Computed values

1. Ac2Au (space group Pnma), (112) surface: r2SCAN meta-GGA surface energy 0.74 J/m²
2. CuHg2AlTe4 (space group I-4), H at an interstitial site (H_i): the study of a defect (r2SCAN+rVV10, against HSE06's band edges) ΔHf of the defect at EF = E_VBM + Eg/2 in its most favorable growth limit 1.70 eV